First-principles data

Formula & Symmetry & Case & Theory & Remark & Result \\
\hline
H-covered Si(100)-p(2×1) with all dimers doubly occupied (one H per dimer Si) & - & C atom (in C8H18N2Ni; bonded to H, N and 2 C; one of 2 alike) of the adsorbed product of the step Si-H* + Ni(iPr-amd)2 → Si-Ni(iPr-amd)* + HiPr-amd (iPr-amd = N,N'-diisopropylacetamidinato), adsorption density 0.85 nm⁻² & HSE06 ΔSCF on r²SCAN+rVV10 geometries & not checked against measurements; the product may have lower forms & core-level C 1s binding-energy shift (relative to C bonded to 4 H in gaseous CH4) -0.25 eV \\
Ni$_2$Si (dinickel silicide) & Pnma & freestanding 1.05-nm-diameter nanowire oriented along the [010] direction, modeled as a periodic Ni$_{20}$Si$_{10}$ cell of 30 atoms & r2SCAN & this method missed its lab check on elements' work functions; magnetic here, unlike the bulk, perhaps spuriously & work function 4.65 eV \\
fifth transition state in the aqueous cleavage of the Si-O bond of SiF3-OAl(OH)3⁻ (a cluster model of a silicate of Al) by H3PO4 & - & 3 further explicit waters, etchant at 1 mol/L, associative path; at this point: Si-O breaks & ωB97M-V/SMD//B3LYP-D4 & - & Si-O Wiberg bond order (bond to the leaving group) 0.12; intrinsic atomic orbital charge on the central Si 1.98 e; intrinsic atomic orbital charge on the leaving O -0.88 e \\
[La(C$_6$H$_6$O$_7$)(H$_2$O)$_7$]+ in water & - & capped square antiprismatic, singlet, ligand bound by 2 carboxyl O, protonated at alcohol O and carboxyl O; ligand, in any protonation state: citrate & B3LYP-D4/C-PCM with no outer waters & - & O-H bond length of the most positive H 0.970 Å; zero-point energy 783.0 kJ/mol; coordination number of La 9 \\
α-cristobalite SiO2(101) with 4.9 single silanols per nm² & - & reaction O-La(iPrCp)2* + H2O + H2O → O-La(iPrCp)(OH)* + iPrCpH + H2O (co-reactant's ligand exchange; following O-H* + La(iPrCp)3 → O-La(iPrCp)2* + iPrCpH; the grafted La is bonded to two O and two OH of the surface), 1.63 nm² cell & rev-vdW-DF2//r²SCAN+rVV10 & r2SCAN+rVV10 missed its lab check on barriers; a higher saddle may lie on the way & activation barrier (from the adsorbed state) 1.38 eV; transition-state energy (relative to the separated reactants) -0.24 eV; reverse barrier (from the adsorbed products) 0.77 eV; overall barrier (largest rise from any state to a later one, desorption included) 1.98 eV \\
amorphous In-Ga-Zn oxide (In:Ga:Zn = 2:3:1) & - & metal with a share of the trapped electrons at interstitial H (charge -1; with two electrons trapped on metals) & LAK ΔSCF on r²SCAN geometries & not checked against measurements; a learned potential made the glass; some sites may ionize in a larger cell; some sites aren't minima in HSE06; some sites include a lasting rearrangement of the glass; most sites are probably less stable than at charge +1 & scatter (1σ) of the core-level In 3d binding-energy shift (over 33 sites where that is In) 0.33 eV \\
MgF$_2$ bulk phase & P42/mnm & etch reaction MgF2(s) + NMe3(g) → MgF2(NMe3)(g) & r²SCAN+rVV10 & - & overall reaction energy per atom removed 3.00 eV \\
aqueous conversion of [Mn(C6H5O7)(H2O)3] (octahedral, quintet, ligand bound by 1 alcohol O and 2 carboxyl O, protonated at carboxyl O) to [Mn(C6H6O7)(OH)(H2O)2] (octahedral, quintet, ligand bound by 1 alcohol OH and 2 carboxyl O, protonated at carboxyl O and coordinated alcohol O) & - & balanced by liquid water; ligand, in any protonation state: citrate & LC-ωPBE-D3(BJ)/SMD//B3LYP-D4 with no outer waters & not checked against measurements & standard Gibbs energy change at 25 °C 1.0 kJ/mol \\
the reaction Al(C2H5)(acac)* → Al(acac)* + C2H5* on Al-terminated Ni2Al3(10-11) & - & acac: acetylacetonate & rev-vdW-DF2 & this method missed its lab check; the saddle has no imaginary mode on a rigid slab & activation barrier from the adsorbed reactant 0.77 eV \\
ScAl$_7$N$_8$ & Cm & point defect Bi$_{Sc}$, ordered phase of the alloy & r2SCAN & - & distance from the Bi atom to its nearest neighbour, N (charge +2) 2.07 Å; displacement of the Bi atom from the lattice site (charge +2) 0.03 Å; distance from the Bi atom to its nearest neighbour, N (charge 0) 2.18 Å; displacement of the Bi atom from the lattice site (charge 0) 0.16 Å; distance from the Bi atom to its nearest neighbour, N (charge -1) 2.21 Å; displacement of the Bi atom from the lattice site (charge -1) 0.32 Å \\
1 ML H(fcc)/Ru(0001) & - & Hf atom (in C16H41HfN4, which has no bond to the surface; bonded to 4 N) of reacted Hf(NEt2)4 (turned into C16H41HfN4 (with H from the slab, with no bond to the surface)), adsorption density 0.63 nm⁻² & r²SCAN on r²SCAN+rVV10 geometries & other products may be lower; a charge-transfer final state, so the main line may lie higher & Bader charge of Hf (with the core hole, counting its charge) 2.11 e; adsorbate's gain of Bader electrons with the core hole (which overstates the charge transfer) 0.78 \\
Si$_{28}$B$_6$P$_4$O$_{75}$ model of BPSG with three B and two P for every 14 Si & - & reaction Si-O + CH3OH → Si-OCH3 + H-O of one molecule with one Si-O bond, at one 1.63 Å bond picked for a low transition state, with the attacked Si bonded to 4 O, and the leaving O to 1 P and 1 Si at an angle of 151° to the bond, with the molecule beside it, before it reacts & r²SCAN+rVV10 & the glass is a bond-switching model & Bader charge of the attacked Si 3.27 e; Bader charge of the leaving O -1.60 e; Bader charge of the molecule's O -1.20 e; Bader charge of the transferred H 0.65 e \\
theta-Al2O3 & C2/m & Si on Al's site next to Si on Al's site, charge -1, spin 1/2, on the Al site with 4 O at a mean 1.77 Å and the Al site with 6 O at a mean 1.93 Å, about Cs symmetry, nucleus: Si with 3 O at 1.62 to 1.66 Å and 1 Si at 2.23 Å, part of the defect, 2.23 Å from the atom with the most spin & HSE06 & this charge is never the stable one; the isotropic part lacks core polarization & principal ²⁹Si hyperfine value (smallest in size) -177 MHz; principal ²⁹Si hyperfine value (middle in size) -177 MHz; principal ²⁹Si hyperfine value (largest in size) -201 MHz \\
MgZnSe$_2$ & P$\bar{4}$m2 & point defect Sb$_{Zn}$, ordered phase of the alloy & HSE06 & - & lowest stable charge -1 e \\
Pb$_2$ZrTiO$_6$ (PZT 50/50) & R3m & point defect Cr$_{i}$ & DD-RSH-CAM & a lower state may be missing; less sure for a partly filled d or f shell; a less sure level; this method missed its lab check & transition level above valence band (+1/0) 3.43 eV; transition level below conduction band (+1/0) 0.99 eV \\
excess Ru atom in non-crystalline As$_2$Se$_3$ & - & ensemble mean over amorphous models, lowest-energy site in each & PBEsol on r²SCAN geometries & not checked against measurements; a learned potential made the glass; the guest binds to a flaw of the glass in some cells; inside a band & transition level above valence band (+4/+2) -0.26 eV \\
reaction Ta(CH$_3$O)$_5$(g) + Si$_2$H$_6$(g) → Ta(CH$_3$O)$_4$(SiH$_3$)(g) + SiH$_3$OCH$_3$(g) & - & - & transition-state theory with Eckart tunneling on PBE0-D3(BJ)//ωB97X-D3(BJ) & not checked against measurements & log10 of the rate constant in cm³ molecule⁻¹ s⁻¹ (100 °C, high-pressure limit) -26.9; log10 of the rate constant in cm³ molecule⁻¹ s⁻¹ (200 °C, high-pressure limit) -24.5; log10 of the rate constant in cm³ molecule⁻¹ s⁻¹ (300 °C, high-pressure limit) -23.0; log10 of the rate constant in cm³ molecule⁻¹ s⁻¹ (400 °C, high-pressure limit) -21.9 \\
amorphous indium-gallium oxide (1:5 In:Ga) & - & In atom (neighbours O at 2.08, 2.10, 2.10, 2.17 and 2.38 Å; nearest metal Ga at 3.05 Å; 4.98 Å from the defect) at an O vacancy holding one H (charge 0; as H on metal; the missing O was bonded to 1 In and 2 Ga; nearest metals Ga at 1.8 Å, Ga at 2.2 Å, In at 2.2 Å, Ga at 2.9 Å and Ga at 3.3 Å) & LAK on r²SCAN geometries & a learned potential made the glass; it may ionize in a larger cell; this form is never the stable one in HSE06 & net s spin on the atom (in its PAW sphere) 0.006 electrons; net p spin on the atom (in its PAW sphere) 0.003 electrons; net d spin on the atom (in its PAW sphere) 0.001 electrons \\
tetragonal (P42/nmc) HfO2 with Y on 6.25% of the cation sites, Ce on 3.12% of the cation sites and compensating vacancies on 1.56% of the O sites & - & stress-free, one quasi-random Hf29Y2CeO63 cell & r²SCAN+rVV10 & the tetragonal cell is distorted, and is tetragonal only on average & effective coordination number of Y 7.7; mean bond length of Y 2.320 Å; mean bond length of Hf 2.135 Å; mean bond length of Ce 2.318 Å \\
β-Si$_3$N$_4$(0001) functionalized with 6.0 NH$_2$ and 6.0 NH per square nanometer & - & reaction N-H* + Al(OMe)3 → N-Al(OMe)2* + MeOH (first ligand exchange), A$_{cell}$ = 1.50 nm² & HSE06-D3(BJ)//r²SCAN+rVV10 & not checked against measurements & adsorption energy before reaction (negative if bound) -2.15 eV; reaction energy (from the separated reactants to the separated products) -0.94 eV; reaction energy (from the separated reactants to the separated products, at the best site found) -1.39 eV; reaction energy (from the separated reactants to the adsorbed products, before desorption) -1.33 eV; desorption energy of the gaseous product 0.39 eV \\
HfZrO$_4$ (HZO) & Cmmm & point defect Re$_{Hf}$ & HSE06 & - & highest stable charge 3 e \\
InAs & F-43m & (111) surface, 21.2 Å slab, with a stepped cut in a cell of 8.64 × 8.64 Å at 60°, on one of the slab's two faces, for the outermost In atom & r2SCAN & may depend on the slab's thickness & Bader charge (the lower of its 2 distinct values) 0.69 e; Bader charge (the higher of its 2 distinct values) 0.70 e; shortest In-As distance (the lower of its 2 distinct values) 2.598 Å; shortest In-As distance (the higher of its 2 distinct values) 2.709 Å \\
interstitial Cl in amorphous InGaZnO4 (cooled at 3 K/ps) & - & at a site where it rests at charge -1 as a chloride ion, with Cl bonded to Ga at 2.43 Å, In at 2.60 Å, Zn at 2.71 Å, Fermi level at the conduction band minimum, against ½Cl2 & HISS & a learned potential made the glass; not checked against measurements; one site in one model; includes a lasting rearrangement of the glass & formation energy (charge -1) -1.32 eV \\
conversion of 5 gaseous MoOCl$_4$, 3 gaseous SiCl$_4$ and 21 gaseous H$_2$ into solid Mo$_5$Si$_3$, 32 gaseous HCl and 5 gaseous H$_2$O & - & - & ωB97M(2) with measured sublimation enthalpies and rev-vdW-DF2's formation energy of the solid & the same calculation in ωB97M-V missed its lab check & reaction enthalpy at 298 K 3.73 eV \\
the gas-phase dissociative ionization e⁻ + NbF5(OMe2) → NbF4(OMe2) + F⁺ + 2 e⁻ & - & - & B2GP-PLYP-D3(BJ)//ωB97X-D3(BJ) & not checked against measurements & thermochemical threshold energy at 0 K 22.79 eV \\
single Pd adatom on the Si-terminated surface of the MnP-type PdSi(001) slab & - & unreconstructed surface, lowest-energy termination & r2SCAN & not checked against measurements; its lowest form is 2 × Si vacancy plus 2 × Si adatom plus Pd adatom; a lower path may exist; a lower form of the defect may exist; may depend on the cell's size; this ideal face wouldn't be stable in equilibrium & Vineyard attempt frequency (along [010]) 48 THz; magnitude of the saddle's imaginary frequency (along [010]) 1.1 THz \\
Si–O bond cleavage in the silicon oxynitride cluster model Si(OH)$_3$-OSi(NH$_2$)$_3$ by H$_3$PO$_4$ in aqueous solution & - & associative attack at 1 molar etchant, with 3 more water molecules included explicitly & ωB97M-V/C-PCM//B3LYP-D4 & this method missed its lab check & Gibbs energy of the reactant complex relative to the separated reactants (25 °C) -25.5 kJ/mol; Gibbs energy of the first transition state relative to the separated reactants (Si-O forms, 25 °C) 19.2 kJ/mol; Gibbs energy of the intermediate relative to the separated reactants (adduct, 25 °C) 4.1 kJ/mol; Gibbs energy of the second transition state relative to the separated reactants (Si-O breaks and 2 H transfers, 25 °C) 45.6 kJ/mol; Gibbs energy of the product complex relative to the separated reactants (25 °C) -12.1 kJ/mol \\
amorphous gallium-zinc oxide (5:1 Ga:Zn) & - & Zn atom (bonded to 4 O; 3.79 Å from the defect) at an O vacancy (charge +2; the missing O was bonded to 3 Ga; nearest metals Ga at 1.7 Å, Ga at 2.4 Å, Ga at 2.7 Å, Ga at 2.9 Å and Ga at 3.2 Å) & r2SCAN & such values missed their lab check; a learned potential made the glass & quadrupole coupling C_Q of ⁶⁷Zn 17.8 MHz; field-gradient asymmetry η 0.65 \\
Fe (iron) & Im$\bar{3}$m & substitutional Ta on the Fe site at the 1/2⟨111⟩ edge dislocation, Burgers vector b = 1/2⟨111⟩, ξ = ⟨112⟩, glide on (110), linear defect density of 1 per 7.0 Å & RPBE & - & distance from Ta to its nearest atom (in the bulk) 2.54 Å; Löwdin charge of Ta (in the bulk) -0.19 e \\
MoF$_6$* + SiCl$_3$* → MoF$_5$* + SiCl$_3$F* over the Si-terminated (10$\bar{1}$1) surface of the hexagonal polymorph of MoSi$_2$ & - & - & r²SCAN+rVV10//rev-vdW-DF2 & the same calculation in rev-vdW-DF2 missed its lab check; the surface itself rearranges; only an estimate, as no saddle converged; further bonds break past the saddle & activation barrier from the separately adsorbed reactants 1.13 eV \\
near-interface N_O with added F in a-SiO$_2$/a-InGaZnO$_4$ (model 2) & - & d$_{int}$ = 3.5 Å (in a-InGaZnO$_4$, from interface #1) & HSE06 & one site in one model & net spin moment (charge state +6) 0.00 μB \\
RhAl (rhodium aluminide) & Pm$\bar{3}$m & shear plane (110), shear direction [001], remaining stresses zero & r2SCAN & - & volume change (at 1.4% shear strain) 0.0 %; volume change (at 3.5% shear strain) 0.1 %; volume change (at 7% shear strain) 0.4 %; volume change (at 10.5% shear strain) 0.8 %; volume change (at 14% shear strain) 1.4 %; volume change (at 17.5% shear strain) 2.1 % \\